LaZrZn2Sb2 in P-3m1 was studied in r2SCAN, where its volume equals 23.5 Å³ per atom.
LiAgAl2Te4 in I-42m was studied in r2SCAN, where its highest zone-centre vibration of the computed cell equals 362.1 cm⁻¹.